According to PBEsol at r2SCAN's lattice, the complex formed by interstitial Li and an Al-on-Si substitution in α-quartz SiO2 (charge 0, C2 symmetry) has an average distance between the defect Al atom and 4 neighboring O atoms of 1.744 angstrom. According to unimolecular rate theory on PBE0-D3(BJ), gaseous Pt(MeCp)(CH3)3 (10 Pa in 100 Pa of N2) (remark: the same calculation in ωB97M-V missed its lab check on main-group rates; faster routes may be missing) has a lg(k_upper / s⁻¹) at 100 °C, one-step unimolecular decomposition, sum over channels of -10.7, a lg(k_upper / s⁻¹) at 200 °C, one-step unimolecular decomposition, sum over channels of -4.4, a lg(k_upper / s⁻¹) at 300 °C, one-step unimolecular decomposition, sum over channels of -0.4, a lg(k_upper / s⁻¹) at 400 °C, one-step unimolecular decomposition, sum over channels of 2.5 and a temperature at which the upper bound on the total single-step unimolecular decomposition rate constant reaches 0.01 s⁻¹ of 255 °C. At the HISS level, interstitial Fe in β-Si3N4 (P63/m) (net spin 4 μB at charge +2 and 3 μB at charge +1) (remark: this method missed its lab check) shows an ε(2+/+) − Ev of 1.88 eV and an Ec − ε(2+/+) of 4.74 eV. At the r2SCAN ΔSCF on r2SCAN+rVV10 geometries level, a C atom (in C14H17Ru; bonded to H, 2 C and Ru; one of 5 alike) of the adsorbed product of the step Ru(EtCp)2 → C14H17Ru* + H* (Ru(EtCp)2 dissociates at a C-H bond of an ethyl's CH3) on pristine Ru(0001) (coverage 0.99 per nm²) (remark: not checked against measurements; the product may have lower forms; the hole is probably overscreened in this small cell; a charge-transfer final state, so the main line may lie higher) shows a C 1s XPS chemical shift vs. C bonded to H, 2 C and Ru in the free Ru(EtCp)2 molecule (non-hydrogen neighbours at 1.43, 1.43 and 2.18 Å), after addition of the work function of the adsorbate-free surface of 0.68 eV and a final-state (screening) part of the C 1s shift (relative to C bonded to H, 2 C and Ru in gaseous Ru(EtCp)2, 1.43, 1.43 and 2.18 Å from its heavy neighbours, after adding the adsorbate-free surface's work function) of -1.57 eV. According to harmonic transition-state theory on optB88-vdW//rev-vdW-DF2, the H-elimination step cyclo[CH2CH2CH2CH2CH]* → cyclo[CH2CH2CH2CHCH]* + H* on an Mo(110) slab (remark: the same calculation in rev-vdW-DF2 missed its lab check on barriers) has a log10 k_fwd (s⁻¹) at 200 °C of 11.5, a log10 k_fwd (s⁻¹) at 300 °C of 11.7, a log10 k_fwd (s⁻¹) at 400 °C of 11.9 and a log10 of the backward rate constant in site⁻¹ s⁻¹ at 300 °C and unit coverages of 5.6. At the r2SCAN meta-GGA level, an O atom (bonded to 1 In and 2 Ga; 3.37 Å from the defect) at an O vacancy (charge +2; the missing O was bonded to 1 In and 2 Ga; nearest metals Ga at 2.3 Å, Ga at 2.3 Å, Ga at 2.6 Å, Ga at 2.8 Å and In at 3.1 Å) in amorphous indium gallium oxide with an atomic In:Ga ratio of 1:1 (remark: such values missed their lab check; a learned potential made the glass; the sign means little, as η is near 1) shows a ¹⁷O C_Q of 3.89 MHz and a quadrupolar asymmetry parameter ηQ of 0.98. At the PBE0-D3(BJ) level, gaseous Zn(acac)2(NH3) (acac: acetylacetonato) shows an electric dipole moment of 2.42 D, an E_HOMO of -6.15 eV, a calculated H-L gap of 5.42 eV, a zero-point vibrational energy (ZPVE) of 690.8 kJ mol⁻¹, a standard molar entropy S°_m(298 K) of 641 J/(mol K) and a harmonic IR peak position of the most intense band of 1658 cm^-1. According to ωB97M-V//ωB97X-D3(BJ), an intermediate formed when AlF3 undergoes gas-phase ligand exchange with AlCl3 to yield AlClF2 and AlCl2F (singlet, with both the old and the new bonds) (remark: not checked against measurements) has an enthalpy relative to the separated reactants at 298 K of -169.6 kJ mol⁻¹. According to r2SCAN on r2SCAN+rVV10 geometries, one CH4 molecule in H-free amorphous silicon oxycarbide with 9 at.% C (Si42C10O64 model) (at one cell's lowest site, centred 3.15 Å from the nearest atom of the undisturbed glass, closest contact H to O 2.77 Å) (remark: not checked against measurements; the glass is a bond-switching model) has a dissolution energy (referenced to the free gas, negative if favorable) of -0.10 eV. At the r2SCAN meta-GGA level, a Ga atom (neighbours O at 1.90, 1.91, 1.91 and 2.01 Å; H at 1.73 Å; nearest metal Zn at 3.05 Å; 1.73 Å from the defect) at an O vacancy holding one H (charge +1; as H on metal; the missing O was bonded to 3 In and 1 Ga; nearest metals Ga at 1.9 Å, In at 2.2 Å, In at 2.4 Å, In at 2.6 Å and Ga at 3.6 Å) in am-InGaZnO4 (remark: such values missed their lab check; a learned potential made the glass) shows a quadrupole interaction constant C_Q of the ⁷¹Ga nucleus of 19.9 MHz and a quadrupolar asymmetry parameter ηQ of 0.20. According to PBEsol + Boltzmann transport with a constant mean free path, C15 LaNi2 (Fd-3m, No. 227) (r2SCAN structure) (remark: not checked against measurements) has a three-axis-averaged transverse orbital Δρ/ρ(0) at Bℓ = 100 T nm (ℓ the mean free path) of 0.58 %, a three-axis-averaged transverse orbital Δρ/ρ(0) at Bℓ = 1000 T nm (ℓ the mean free path) of 34 %, an ordinary (orbital) longitudinal magnetoresistance averaged over three axes at a field–mean-free-path product of 100 T nm of 0.13 % and an ordinary (orbital) longitudinal magnetoresistance averaged over three axes at a field–mean-free-path product of 1000 T nm of 3.4 %. At the CCSD(T)//ωB97X-D3(BJ) level, the gas-phase dissociative ionization e⁻ + TeMe(CF3) → Te(CF3) + CH3⁺ + 2 e⁻ (remark: not checked against measurements) shows a thermochemical onset at 0 K of 12.13 eV. At the r2SCAN+rVV10 level, a free-standing (110) film of 16 cation layers cut from polar orthorhombic (Pca21) Hf0.5Zr0.5O2 (polar axis c, Hf and Zr in alternate planes, bare) (remark: not checked against measurements) shows a tensile (+) or compressive (−) surface stress along the cell's 5.06 Å axis of -2.41 N/m, a surface stress perpendicular to the 5.06 Å cell edge (tensile positive) of 0.94 N/m and an unsigned shear surface stress along the cell's 5.06 Å side of 0.02 N/m. At the PBE0-D3(BJ)/SMD//B3LYP-D4 level, the aqueous cleavage of the Si-C bond of Si(OSiH3)2(OH)-CH3 (a cluster model of a low-k organosilicate) by acid hydrolysis with H3O⁺ (3 further explicit waters, etchant at 1 mol/L, dissociative path) (remark: this method missed its lab check; in ωB97M-V/SMD it lies below a neighboring minimum, so is no barrier from that side; probably too high, as the hydronium must stay beside the bond) shows a Gibbs energy of the second transition state relative to the separated reactants (Si-C forms and H transfer, 25 °C) of 181.1 kJ/mol. According to harmonic transition-state theory on optB88-vdW//rev-vdW-DF2, surface decomposition of SiFI3* to SiFI2* + I* on the Si termination of Mo3Si(110) (remark: the same calculation in rev-vdW-DF2 missed its lab check on barriers; the barrier may be too low, as DFT didn't follow the whole path) has a log10 k_fwd (s⁻¹) at 200 °C of 11.2, a log10 k_fwd (s⁻¹) at 300 °C of 11.4, a log10 k_fwd (s⁻¹) at 400 °C of 11.6, a log10 of the backward rate constant in site⁻¹ s⁻¹ at 300 °C and unit coverages of 6.4 and a log10 of the reactive sticking coefficient at 300 °C of 0.0. At the r2SCAN+rVV10 level, a surface W atom (bonded to 10 W, and to Si and C of the adsorbate; 0.1 Å above the adsorbate-free surface's top heavy atom) beside the adsorbed product of the step SiMe3* → SiMe2* + Me* (earlier: SiMe3(NMe2) dissociates at its bond to NMe2) on pristine W(110) (coverage 0.88 per nm²) (remark: the product may have lower forms) shows a minimum bond distance r_min(W–W) of 2.68 angstrom, a length of the longest tungsten–tungsten bond of 3.26 angstrom, an interatomic distance of the W-Si bond (substrate to adsorbate) of 2.65 angstrom and an interatomic distance of the W-C bond (substrate to adsorbate) of 2.69 angstrom. At the r2SCAN-D4/SMD//B3LYP-D4 with no outer waters level, the aqueous conversion of [NiCl2(OH)(H2O)3]⁻ (octahedral, triplet) to [NiCl2(OH)(H2O)]⁻ (tetrahedral, triplet) (balanced by liquid water) (remark: not checked against measurements) shows a standard ΔG at 25 °C of 7.0 kJ mol⁻¹. According to HSE06 on r2SCAN+rVV10 geometries, wurtzite GaN doped with 2.08% B on the cation sites (stress-free, one quasi-random Ga47BN48 cell) (remark: this method missed its lab check) has a calculated bandgap (counting any defect levels) of 3.32 eV. According to rev-vdW-DF2, the reaction NH2* → NH* + H* on Si-terminated tetragonal MoSi2(112) (remark: not checked against measurements) has a reaction energy at infinite separation of the adsorbed species of -0.12 eV. According to DFT (PBEsol), cobalt atoms randomly occupying aluminum lattice sites in CoAl (Pm-3m, No. 221) (11.8 per 100 lattice sites, or 24% of the Al sites, begun with parallel moments) has an rms displacement u_rms of atoms from their lattice sites of 0.04 angstrom and a largest principal strain against the perfect crystal at equal volume (in any cell, uncertain by up to 2 points) of 0.3 %. According to RPBE//rev-vdW-DF2, dissociation of adsorbed SiH2SiH2 into 2 adsorbed SiH2 on the Si-terminated TaSi2(10-12) surface (remark: not checked against measurements; an adsorbate has partly split) has a reaction energy at infinite separation of the adsorbed species of -0.06 eV. At the ωB97M-V//PBE0-D3(BJ) level, the gas-phase reaction MoCl2(OiPr)3 → MoCl(OiPr)3 + Cl shows a DH_298 (bond dissociation enthalpy) of 276.3 kJ mol⁻¹, a ΔG_rxn at 298 K and 1 bar of 236 kJ mol⁻¹, a ΔG_rxn at 500 K and 1 bar of 209 kJ mol⁻¹ and a ΔG_rxn at 700 K and 1 bar of 182 kJ mol⁻¹. At the harmonic transition-state theory on rev-vdW-DF2 level, HCO* → CH* + O* on Rh(211) (remark: this method missed its lab check on barriers) shows a log10 k_fwd (s⁻¹) at 200 °C of 5.6, a log10 k_fwd (s⁻¹) at 300 °C of 6.9, a log10 k_fwd (s⁻¹) at 400 °C of 7.8 and a log10 of the backward rate constant in site⁻¹ s⁻¹ at 300 °C and unit coverages of 3.2. According to r2SCAN meta-GGA, interstitial H (H_{i}) diffusion in Ti2AlC (P63/mmc, No. 194) (remark: not checked against measurements) has a migration energy for three-dimensional diffusion excluding zero-point energy of 1.98 eV and an activation barrier for 3D migration including zero-point vibrational energy of 2.03 eV.